Calculated properties

Calculations on Hf4S7Se (R3m) with PBE (remark: doubtful) yield a volume of 23.8 Å³/atom. Calculations on CrFe₂Ni (P4mm) with PET-OMat-S (machine-learned potential) yield a formation energy of 0.06 eV/atom. Calculations on Pb₂FeO₃ (Immm) with MACE-MPA-0 (machine-learned potential) (remark: without LO-TO splitting) yield a highest zone-center phonon frequency of 436 cm-1. Calculations on SnS₂ (tin disulfide) (I-42d) with MACE-MPA-0 (machine-learned potential) yield an elastic constant C44 of 13.93 GPa, a Poisson's ratio (Hill average) of 0.211, a longitudinal speed of sound in a polycrystal of 2.468 km/s, a transverse speed of sound in a polycrystal of 1.493 km/s and an elastic Debye temperature of 158.6 K. Calculations on Ga₃PAs₂ (Cm) (Cm order with 50% unlike pairs) with PBE0@PBE yield a calculated band gap of 2.33 eV. Calculations on TiMoAl₄ (Amm2) with PET-MAD-S 1.6 (machine-learned potential) yield a volume of 15.3 Å³/atom. Calculations on Cs₂LiGaH₄F₂ (C2/m) with LDA (remark: doubtful) yield a hole mass (harmonic mean over directions) of 0.735 m_e. Calculations on Ga₂AlP₂Sb (P3m1) with PBEsol yield an elastic constant C44 of 34.93 GPa, a Poisson's ratio (Hill average) of 0.270, a Vickers hardness (empirical estimate) of 5.764 GPa, a longitudinal speed of sound in a polycrystal of 5.346 km/s, a transverse speed of sound in a polycrystal of 3.003 km/s and an elastic Debye temperature of 350.4 K. With PBEsol, we obtain for SrPbSn2O6 (P4/mmm) a calculated band gap of 1.37 eV. Calculations on Ni₃Cu₃Sn₂ (Amm2) (-1.5% biaxial strain in the (001) plane) with optB88-vdW yield a density of states within about 0.2 eV of the Fermi level of 0.511 states/eV per atom. Calculations on SrMn2BiO6 (I4mm) (-3.6% uniaxial strain along [100]) with PBEsol yield a net magnetic moment of 0.70 μB/atom. Calculations on FeCoSn2 (P6/mmm) (+3.6% biaxial strain in the (0001) plane) with PBE yield a lattice constant a of 5.476 Å, a lattice constant c of 8.566 Å, a density of 7.886 g/cm³, a mean distance to the nearest neighbour of 2.656 Å, a shortest distance from Fe to its first shell of neighbours of 2.717 Å and a longest distance from Fe to its first shell of neighbours of 2.738 Å. With PET-OMAD-S (machine-learned potential), we obtain for YAlN₂ (C2/m) (remark: without LO-TO splitting) a highest zone-center phonon frequency of 785 cm-1. Calculations on a sheet of VTe2 with PBE yield an electron affinity of 4.86 eV. With SevenNet-l3i5 (machine-learned potential), we obtain for Al₃As₂Sb (P3m1) (-0.75% uniaxial strain along [1-100]) an energy relative to the unstrained cell of 0.325 meV/atom and a uniaxial stress, positive in tension of -0.541 GPa. Calculations on Na₃BS₃ (sodium orthothioborate) (C2/c) (+3% shear strain between [001] and [010]) with PBEsol (remark: without LO-TO splitting) yield a highest zone-center phonon frequency of 797 cm-1.